Simulation summary

Calculations on KEu2TaO6 (space group C2/m) with DFT-r2SCAN yield a net spin moment of 1.20 Bohr magnetons per atom.
With DFT-r2SCAN, we obtain for Ti5Nb5V2 (space group C2/m) a net spin moment of 0.00 Bohr magnetons per atom.
With DFT-r2SCAN, we obtain for Ti2Cu3 (space group I4/mmm) a net spin moment of 0.00 Bohr magnetons per atom.
With r2SCAN+rVV10, we obtain for MnUTe3 (space group Cmcm) a net spin moment of 1.40 Bohr magnetons per atom.
With DFT-r2SCAN, we obtain for Mg16FeAl12 (space group R3m) a net spin moment of 0.09 Bohr magnetons per atom.
Calculations on Pd5PtCu4 (space group P4/mmm) with DFT-r2SCAN yield a net spin moment of 0.00 Bohr magnetons per atom.
Calculations on KRuV2O8 (space group C2/m) with DFT-r2SCAN yield a net spin moment of 0.00 Bohr magnetons per atom.
With r2SCAN+U, we obtain for BaNp2F8 (space group C2/m) a net spin moment of 0.00 Bohr magnetons per atom.